Calculated properties

| formula | space group | theory | remark | top zone-centre optical mode [cm⁻¹] |
|---|---|---|---|---|
| CuCo2CrO4 | C2/m, no. 12 | PET-OMat-S (machine-learned potential) | without LO-TO splitting | 692 |